| crystal | case | method | remark | Ir 4f7/2 binding energy (referenced to the Fermi level, calibrated to one measured line) [eV] | binding energy offset of the iridium 4f7/2 photoemission peak from the substrate's own peak [eV] |
|---|---|---|---|---|---|
| Ir(111)-(2×2) with 0.25 ML of O in fcc sites | surface Ir atom (bonded to 9 Ir, and to N of the adsorbate; 1.1 Å below the adsorbate-free surface's top heavy atom) beside intact adsorbed HNEt2, adsorption density 0.98 nm⁻² | RPBE ΔSCF on r2SCAN+rVV10 geometries | its lab check passed, but had no case like this | 60.43 | -0.38 |